Simulation summary

formula; symmetry; theory; remark; excess enthalpy over a mechanical mixture of I4/mmm LaRu2Si2N and I4/mmm LaRu2Ge2N [meV/atom]
LaRu2SiGeN; I4mm, tetragonal; DFT-r2SCAN; doubtful: the cell and its end members may not have kept one structure; -0.606